Computed values

PET-OMAD-S (machine-learned potential) gives Rb$_3$KIn$_4$Bi$_4$H$_4$ (R3m) a c$_{44}$ of 8.53 GPa, an isotropic Poisson ratio (VRH) of 0.273, a polycrystalline P-wave velocity of 2.485 km/s, a transverse elastic wave velocity in the polycrystal of 1.388 km/s and a Debye characteristic temperature from elastic data of 146.6 K. r2SCAN+D3(BJ) gives Hg3Bi2S2Cl8 (C2/m) (+0.8% biaxial strain in the (100) plane) an average electron effective mass of 1.36 m0. HSE06 predicts that Na$_4$KI$_5$ (R-3m) has a computed E$_g$ (direct) of 4.624 eV. PBEsol gives Ir2NiCu2Al5 (Cm) (-3% biaxial strain in the (010) plane) an average volume per atom of 13.5 Å³ per atom. HSE06 predicts that Ga2Si2O7 (C2/m) (-2.4% uniaxial strain along [001]) has a computed E$_g$ (direct) of 5.668 eV. PBEsol predicts that MnWP$_2$ (P6$_3$/mmc) has an average volume per atom of 13.2 Å³ per atom. r²SCAN gives WCo$_3$Si$_5$ (I-4m2) an average volume per atom of 13.1 Å³ per atom. MS-B86bl predicts that Hf3Ga2 (P4/mbm) has an average volume per atom of 19.0 Å³ per atom. PBEsol predicts that V$_2$Pt$_3$ (Immm) ((100)-plane biaxial strain: +1.5%) has an average volume per atom of 14.4 Å³ per atom. PET-OMat-S (machine-learned potential) predicts that Ag2CuSn9 (C2/m) has an average volume per atom of 25.4 Å³ per atom. PBEsol+DMFT predicts that Sc$_2$MnCuC (P4/mmm) (remark: not the ground state) has a long-time d-shell moment in the paramagnet (maximum over sites) of 1.593 μ_B, a max. instantaneous d moment of 2.378 μ_B and a quasiparticle mass enhancement factor m*/m$_b$ of 2.494. r²SCAN gives AgBiSb$_2$Te$_4$ (Cmmm) a volumetric mass density of 7.327 g/cc and a mean nearest-neighbor separation of 3.067 Å. MACE-MPA-0+D3(BJ) (machine-learned potential) predicts that Cd$_3$ZnS$_3$Se (Amm2) has a bulk modulus of 57 GPa. PBEsol gives AgHF$_2$ (P6$_3$/mmc) ((0001)-plane biaxial strain: +0.8%) a strain energy per atom of -0.035 meV per atom and a mean in-plane stress (negative in compression) of 0.165 GPa. r2SCAN+D3(BJ) gives Sc$_2$SeO$_5$ (Aem2) a computed energy band gap of 3.90 eV. MACE-MPA-0 (machine-learned potential) predicts that Ti$_2$SiMoC$_4$ (P3m1) has a G$_{Hill}$ of 55.54 GPa, a VRH Young's modulus of 148.5 GPa, a c$_{11}$ of 243.3 GPa, a c$_{12}$ of 130.1 GPa, a c$_{13}$ of 91.94 GPa and a c$_{33}$ of 253.2 GPa. SCAN+rVV10 predicts that Mg$_6$Ni$_2$Ag (P-3m1) (in the Mg$_6$Ir$_2$Ag lattice) has an electronic DOS in a window of about ±0.2 eV centered on the Fermi energy of 0.433 states/eV per atom. mBEEF gives Zr$_3$SeTe$_5$ (P3m1) an electronic DOS in a window of about ±0.2 eV centered on the Fermi energy of 0.241 states/eV per atom. r²SCAN gives Al$_3$SbAs$_2$ (P-3m1) an electronic DOS in a window of about ±0.2 eV centered on the Fermi energy of 0.298 states/eV per atom, a G$_{Hill}$ of 43.52 GPa, a VRH Young's modulus of 110.4 GPa, a c$_{11}$ of 138.8 GPa, a c$_{12}$ of 55.76 GPa and a c$_{13}$ of 45.88 GPa. rev-vdW-DF2 predicts that W2MoSe6 (P-6m2) (+1.5% biaxial strain in the (0001) plane, other dimensions held) (remark: doubtful) has an average electron effective mass of 0.77 m0. HSE06 gives Mg$_4$Pt$_2$PdAg (R-3m) a ΔH$_f$ of -0.77 eV per atom. r²SCAN predicts that BaBiSbO$_6$ (P312) (in the BaBiAsO$_6$ lattice) has a bulk modulus of 122 GPa. r2SCAN+D3(BJ) gives C$_{12}$H$_{14}$N$_4$O$_2$ (P2$_1$/c) (remark: doubtful) an average electron effective mass of 2.67 m0. rMGGAC predicts that NbMnGa (P6$_3$/mmc) has a net spin moment of 0.92 μB per atom.